{"compound": "MoVSn2S8", "space_group": "P3m1", "system": "Te substituting for S (site 2 of 8), 1 in 32", "method": "r²SCAN+D3(BJ)", "electronic DOS in a window of about ±0.4 eV centered on the Fermi energy [states/eV per atom]": 0.173, "total magnetic moment per cell [Bohr magnetons]": 4.3, "largest local spin magnetic moment μ_spin [Bohr magnetons]": 1.195}
{"compound": "W2Ru3Ir3", "space_group": "P-6m2", "method": "mBEEF", "electronic DOS in a window of about ±0.4 eV centered on the Fermi energy [states/eV per atom]": 0.523}
{"compound": "AuAsTe", "space_group": "Pnma, #62", "method": "SOGGA", "electronic DOS in a window of about ±0.4 eV centered on the Fermi energy [states/eV per atom]": 0.308}
{"compound": "InAgAuPd", "space_group": "I-4m2, #119", "method": "WC", "electronic DOS in a window of about ±0.4 eV centered on the Fermi energy [states/eV per atom]": 0.350}
{"compound": "InSc2Mg", "space_group": "Pmmm, #47", "system": "neutral Sc vacancy, 32-atom simulation cell", "method": "r2SCAN", "electronic DOS in a window of about ±0.4 eV centered on the Fermi energy [states/eV per atom]": 0.856}
{"compound": "AlB2-type yttrium diboride", "space_group": "P6/mmm, #191", "method": "rev-vdW-DF2", "electronic DOS in a window of about ±0.4 eV centered on the Fermi energy [states/eV per atom]": 0.338}
{"compound": "Ti6C2O", "space_group": "P42/mnm, #136", "system": "B atom occupying a C lattice site, doped with 25% boron", "method": "r2SCAN", "electronic DOS in a window of about ±0.4 eV centered on the Fermi energy [states/eV per atom]": 0.564}
{"compound": "NiAs-type palladium monotelluride", "system": "P atom occupying a Te lattice site, on 1 of 16 sublattice sites", "method": "LDA", "electronic DOS in a window of about ±0.4 eV centered on the Fermi energy [states/eV per atom]": 0.515}
{"compound": "IrSr2Ge", "space_group": "R3m, #160", "method": "r²SCAN+rVV10+SOC", "electronic DOS in a window of about ±0.4 eV centered on the Fermi energy [states/eV per atom]": 0.753}
{"compound": "Al12W", "space_group": "Im-3, #204", "system": "Ti atom occupying an Al lattice site, doped with 8.33% titanium", "method": "PBEsol", "electronic DOS in a window of about ±0.4 eV centered on the Fermi energy [states/eV per atom]": 0.503}
{"compound": "9R-barium ruthenate", "system": "Sn atom occupying a Ru lattice site (site 2 of 2), on 1 of 6 sublattice sites", "method": "r²SCAN+rVV10", "remark": "doubtful: the average over energy may be far from the value at the Fermi level itself, and can even change the other way", "electronic DOS in a window of about ±0.4 eV centered on the Fermi energy [states/eV per atom]": 0.572}
{"compound": "Pt2FeTi", "space_group": "P4/mmm, #123", "system": "Ni atom occupying a Fe lattice site, on 1 of 8 sublattice sites", "method": "PBEsol", "remark": "doubtful", "electronic DOS in a window of about ±0.4 eV centered on the Fermi energy [states/eV per atom]": 0.555, "DOS spin polarization near EF [%]": -68.45, "total magnetic moment per cell [Bohr magnetons]": 12.9, "largest local spin magnetic moment μ_spin [Bohr magnetons]": 2.281}
{"compound": "SnSi7", "space_group": "P21/m, #11", "system": "In atom occupying a Sn lattice site, on 1 of 8 sublattice sites", "method": "HISS", "electronic DOS in a window of about ±0.4 eV centered on the Fermi energy [states/eV per atom]": 0.119}
{"compound": "Mg5Pd4Ni", "space_group": "P4/mmm", "system": "Fe substituting for Pd (next to 8 Mg, 1 Ni and 5 Pd), 1 in 16", "method": "r2SCAN", "electronic DOS in a window of about ±0.4 eV centered on the Fermi energy [states/eV per atom]": 0.360, "DOS spin polarization near EF [%]": -7.28, "total magnetic moment per cell [Bohr magnetons]": 3.646, "largest local spin magnetic moment μ_spin [Bohr magnetons]": 3.131}
{"compound": "In7MgAu4", "space_group": "Immm, #71", "system": "closely spaced impurity pair", "method": "PBEsol", "electronic DOS in a window of about ±0.4 eV centered on the Fermi energy [states/eV per atom]": 0.327, "E_int of the pair (< 0 for attraction) [eV]": 0.046}
{"compound": "iron disilicide", "space_group": "P4/mmm, #123", "method": "r2SCAN", "electronic DOS in a window of about ±0.4 eV centered on the Fermi energy [states/eV per atom]": 0.392}
{"compound": "D03 triiron aluminide", "system": "Ag atom occupying a Fe lattice site (next to 8 Fe), on 1 of 24 sublattice sites", "method": "PBEsol", "electronic DOS in a window of about ±0.4 eV centered on the Fermi energy [states/eV per atom]": 0.986, "DOS spin polarization near EF [%]": -27.54, "largest local spin magnetic moment μ_spin [Bohr magnetons]": 2.386}
{"compound": "Sn2Cu4AgPd", "space_group": "Pm, #6", "system": "neutral Sn on the Cu site (site 1 of 4), 32-atom simulation cell", "method": "HSE06", "electronic DOS in a window of about ±0.4 eV centered on the Fermi energy [states/eV per atom]": 0.221}
{"compound": "Sc3Pd2Cu", "space_group": "P-3m1", "system": "Zr substituting for Sc (next to 1 Cu and 7 Pd), 1 in 18", "method": "r²SCAN+SOC", "electronic DOS in a window of about ±0.4 eV centered on the Fermi energy [states/eV per atom]": 0.690}
{"compound": "Nb5Ta3C4", "space_group": "P3m1, #156", "method": "HSE06", "electronic DOS in a window of about ±0.4 eV centered on the Fermi energy [states/eV per atom]": 0.235}
{"compound": "cubic Pd3Np", "system": "Zn atom occupying a Pd lattice site, on 1 of 24 sublattice sites", "method": "LDA", "electronic DOS in a window of about ±0.4 eV centered on the Fermi energy [states/eV per atom]": 2.057, "total magnetic moment per cell [Bohr magnetons]": 0.000, "largest local spin magnetic moment μ_spin [Bohr magnetons]": 3.250}
{"compound": "Ba2In3Ga4Sn", "space_group": "P-4m2", "method": "HSE06", "electronic DOS in a window of about ±0.4 eV centered on the Fermi energy [states/eV per atom]": 0.288}
{"compound": "α-magnesium silver antimonide", "system": "Bi atom occupying a Sb lattice site, on 1 of 8 sublattice sites", "method": "HSE06", "electronic DOS in a window of about ±0.4 eV centered on the Fermi energy [states/eV per atom]": 0.067}
{"compound": "Zn3NiRh2", "space_group": "P-3m1, #164", "system": "Al atom occupying a Zn lattice site (next to 1 Ni, 7 Rh and 6 Zn), on 1 of 18 sublattice sites", "method": "HSE06", "electronic DOS in a window of about ±0.4 eV centered on the Fermi energy [states/eV per atom]": 0.262}
{"compound": "AlZnMg6", "space_group": "C2/m, #12", "system": "neutral Mg on the Al site, 32-atom simulation cell", "method": "SCAN", "electronic DOS in a window of about ±0.4 eV centered on the Fermi energy [states/eV per atom]": 0.381}
{"compound": "MoTiC2", "space_group": "R3m, #160", "method": "r²SCAN+SOC", "electronic DOS in a window of about ±0.4 eV centered on the Fermi energy [states/eV per atom]": 0.084}
{"compound": "Ga4Zn3PtLa2", "space_group": "P-4m2, #115", "system": "neutral Zn vacancy (5-fold site), 40-atom simulation cell", "method": "PBEsol", "electronic DOS in a window of about ±0.4 eV centered on the Fermi energy [states/eV per atom]": 0.496}
{"compound": "Ca3Ag2Al9", "space_group": "C2/m", "system": "Hg substituting for Al (8-fold site), 1 in 18", "method": "PBEsol", "electronic DOS in a window of about ±0.4 eV centered on the Fermi energy [states/eV per atom]": 0.278}
{"compound": "CuPd3SrB", "space_group": "P6/mmm, #191", "method": "PBEsol", "electronic DOS in a window of about ±0.4 eV centered on the Fermi energy [states/eV per atom]": 0.285}
{"compound": "La438", "space_group": "Fmmm, #69", "system": "Al atom occupying a Ni lattice site (site 1 of 2), on 1 of 6 sublattice sites", "method": "PBEsol", "remark": "doubtful", "electronic DOS in a window of about ±0.4 eV centered on the Fermi energy [states/eV per atom]": 0.158, "DOS spin polarization near EF [%]": -10.60, "total magnetic moment per cell [Bohr magnetons]": 1.095, "largest local spin magnetic moment μ_spin [Bohr magnetons]": 0.908}
{"compound": "CsCl-type CoSi", "space_group": "Pm-3m", "system": "Mn substituting for Si, 1 in 16", "method": "PBEsol", "electronic DOS in a window of about ±0.4 eV centered on the Fermi energy [states/eV per atom]": 0.662, "DOS spin polarization near EF [%]": -37.46, "total magnetic moment per cell [Bohr magnetons]": 13.52, "largest local spin magnetic moment μ_spin [Bohr magnetons]": 3.292}
{"compound": "Mg4SrGe3", "space_group": "P4/mmm, #123", "system": "neutral Ge vacancy (5-fold site), 32-atom simulation cell", "method": "PBEsol", "remark": "doubtful: the average over energy may be far from the value at the Fermi level itself, and can even change the other way", "electronic DOS in a window of about ±0.4 eV centered on the Fermi energy [states/eV per atom]": 0.226}